Calculated properties

At the RPBE//rev-vdW-DF2 level, the reaction Ru(chd)(CO)* → Ru(CO)* + chd* on Ru(0001) (chd: 1,3-cyclohexadiene) (remark: close to its periodic image, so may depend on the cell's size; DFT didn't follow the whole path) shows an activation barrier from the adsorbed reactant of 0.84 eV.